Formula, Space group, Method, "Electrons per atom (filled shells, F 2p)", "Band centre from the valence band top (filled shells, F 2p) [eV]"
La2CF2, P-3m1, DFT-r2SCAN, 5.5, -6.42